First-principles data

Calculations on an yttrium substitutional on zirconium (YZr) in baddeleyite (zirconium oxide) (charge 0, spin 1/2, about C1 symmetry, nucleus: Zr with 7 O at 2.05 to 2.25 Å, 2.17 Å from the atom with the most spin) with PBEsol on HSE06 geometries (remark: a lower, rearranged state exists; the isotropic part is numerically unsure by about 3 MHz; the isotropic part lacks core polarization) yield an isotropic hyperfine parameter a for zirconium-91 of 7.11 MHz. Calculations on the strontium-strontium pair (SrHf–SrHf) in hafnium zirconate (HfZrO<sub>4</sub>) in Pc (polar orthorhombic phase, Hf and Zr in alternate (001) planes, charge -1, spin 1/2, about C1 symmetry, nucleus: Zr with 7 O at 2.02 to 2.29 Å, 3.99 Å from the atom with the most spin) with hybrid DFT (HSE06) (remark: this charge is never the stable one; the isotropic part is numerically unsure by about 3 MHz; the isotropic part lacks core polarization) yield an isotropic hyperfine parameter a for zirconium-91 of -19.1 MHz.